Simulation summary

4H-silicon carbide, defect pair of F at an interstitial site and Al on the Si site (F_i–Al_Si), Si_h site, net magnetic moment 0 μB at q = 0 and 1 μB at q = -1, not the lowest-energy form but a metastable one at q = 0
functional: HISS
remark: one charge is never the lowest (negative U); the carrier changes its orbital on the way; one vibration describes it poorly; from an extrapolated curve; such barriers missed their lab check, and real ones can be far lower
electron capture barrier E_b (classical, CCD, initial charge state q = 0): 1.27 eV

TaC in Fm-3m, Rh migration by the vacancy mechanism, on Ta's site, paired with a vacancy of Ta
functional: PBEsol on r²SCAN geometries
remark: the same calculation in r2SCAN missed its lab check
E_a for diffusion at constant c_v: 4.53 eV

complexation of aqueous [TeO(OH)2(H2O)] by H3PO4 to form [Te(H2PO4)(OH)3] with loss of H2O, ligand, in any protonation state: phosphate
functional: r²SCAN-D4/SMD//B3LYP-D4 with no outer waters
remark: not checked against measurements, and ωB97M-V/SMD's mean absolute error on binding constants is 9.3 log units
log K value for the reaction at 25 °C: 4.0

a-In–Ga–Zn–O with cation ratio In:Ga:Zn = 4:2:3, O atom (bonded to 3 In and 1 Zn; 3.70 Å from the defect) at an O vacancy with one H 2.7 Å away (charge -1; as H on metal; the missing O was bonded to 1 In, 1 Ga and 1 Zn; the metals nearest to the vacant site are Zn at 1.8 Å, In at 1.8 Å, In at 2.8 Å, In at 2.9 Å and Ga at 3.1 Å)
functional: DFT-r2SCAN
remark: not checked against measurements; a learned potential made the glass; metals trap two of the electrons, and in HSE06 such forms are almost never as stable as charge +1; without the cell's charged background, about 0.2 eV higher per unit of positive charge; with the core hole its sign may differ
initial-state O 1s core-level binding energy shift relative to the O average in the defect-free film: -0.27 eV
initial-state O 1s core-level binding energy shift relative to the same atom in the defect-free structure: -0.21 eV